{"formula": "gaseous BBr3(thf)⁻", "case": "doublet, in loosely held pieces, anion of: tribromo(tetrahydrofuran)boron", "xc": "ωB97X-D3(BJ)", "q_Hirshfeld(B) [e]": -0.11, "Hirshfeld atomic charge of each Br [e]": -0.25, "Hirshfeld spin population on the B atom": 0.59, "Hirshfeld spin population ρ_spin of each Br": 0.11}
{"formula": "gaseous BH3(NMe3)⁺", "case": "doublet, cation of: trihydrido(trimethylamine)boron", "xc": "ωB97X-D3(BJ)", "q_Hirshfeld(B) [e]": 0.14, "Hirshfeld charge of the least positive terminal H on the central B [e]": -0.03, "highest net Hirshfeld charge among H atoms bonded only to the central B [e]": 0.10, "Hirshfeld charge on the trimethylamine ligand [e]": 0.69, "Hirshfeld spin population on the B atom": 0.44, "minimum Hirshfeld Nα − Nβ for one terminal H on the central B": 0.02}
{"formula": "gaseous BH3(thf)⁺", "case": "doublet, cation of: trihydrido(tetrahydrofuran)boron", "xc": "ωB97X-D3(BJ)", "q_Hirshfeld(B) [e]": 0.16, "Hirshfeld charge of the least positive terminal H on the central B [e]": -0.02, "highest net Hirshfeld charge among H atoms bonded only to the central B [e]": 0.09, "Hirshfeld charge on the tetrahydrofuran ligand [e]": 0.69, "Hirshfeld spin population on the B atom": 0.37, "minimum Hirshfeld Nα − Nβ for one terminal H on the central B": 0.01}
{"formula": "gaseous BCl2(NEtMe)", "case": "name: dichloro(ethylmethylamino)borane", "xc": "ωB97X-D3(BJ)", "q_Hirshfeld(B) [e]": 0.16, "Hirshfeld atomic charge of each Cl [e]": -0.10, "sum of Hirshfeld atomic charges over the ethylmethylamido ligand [e]": 0.04}
{"formula": "gaseous BEtCl2⁻", "case": "doublet, anion of: dichloro(ethyl)borane", "xc": "ωB97X-D3(BJ)", "remark": "the ion is at best metastable", "q_Hirshfeld(B) [e]": -0.13, "Hirshfeld fragment charge of C2H5 [e]": -0.29, "Hirshfeld atomic charge of each Cl [e]": -0.29, "Hirshfeld spin population on the B atom": 0.67, "ethyl ligand spin population from Hirshfeld analysis": 0.12, "Hirshfeld spin population ρ_spin of each Cl": 0.11}
{"formula": "gaseous BH2(OtBu)", "case": "name: (tert-butoxy)borane", "xc": "ωB97X-D3(BJ)", "q_Hirshfeld(B) [e]": 0.17, "Hirshfeld charge of each terminal hydrogen attached directly to the central boron [e]": -0.07, "net Hirshfeld charge on the OtBu ligand [e]": -0.03}
{"formula": "gaseous BCl2(NHMe)⁻", "case": "doublet, anion of: dichloro(methylamino)borane", "xc": "ωB97X-D3(BJ)", "remark": "the ion is at best metastable", "q_Hirshfeld(B) [e]": -0.12, "algebraically smallest Hirshfeld charge of an individual chlorine atom [e]": -0.30, "most positive Cl net atomic charge by Hirshfeld partitioning [e]": -0.29, "Hirshfeld charge on the methylamido ligand [e]": -0.28, "Hirshfeld spin population on the B atom": 0.62, "least positive Hirshfeld spin population of any chlorine atom": 0.10}
{"formula": "gaseous BMe2(NMe3)⁺", "case": "singlet, cation of: dimethyl(trimethylamine)boron", "xc": "ωB97X-D3(BJ)", "q_Hirshfeld(B) [e]": 0.26, "Hirshfeld group charge of each methyl ligand [e]": 0.03, "Hirshfeld charge on the trimethylamine ligand [e]": 0.68}
{"formula": "gaseous B(vinyl)", "case": "name: vinylboron", "xc": "ωB97X-D3(BJ)", "q_Hirshfeld(B) [e]": -0.01, "q_Hirshfeld(vinyl) [e]": 0.01}
{"formula": "gaseous BBr3(thf)", "case": "name: tribromo(tetrahydrofuran)boron", "xc": "ωB97X-D3(BJ)", "q_Hirshfeld(B) [e]": 0.06, "algebraically smallest Hirshfeld charge of an individual bromine atom [e]": -0.16, "most positive Br net atomic charge by Hirshfeld partitioning [e]": -0.14, "Hirshfeld charge on the tetrahydrofuran ligand [e]": 0.39}
{"formula": "gaseous BMeBr2⁻", "case": "doublet, anion of: dibromo(methyl)borane", "xc": "ωB97X-D3(BJ)", "q_Hirshfeld(B) [e]": -0.14, "methyl ligand charge (Hirshfeld) [e]": -0.24, "Hirshfeld atomic charge of each Br [e]": -0.31, "Hirshfeld spin population on the B atom": 0.67, "spin population on the CH₃ ligand from Hirshfeld analysis": 0.11, "Hirshfeld spin population ρ_spin of each Br": 0.11}
{"formula": "gaseous BMe(OH)⁻", "case": "singlet, anion of: hydroxo(methyl)boron", "xc": "ωB97X-D3(BJ)", "q_Hirshfeld(B) [e]": -0.46, "methyl ligand charge (Hirshfeld) [e]": -0.30, "total Hirshfeld charge on the hydroxido ligand [e]": -0.24}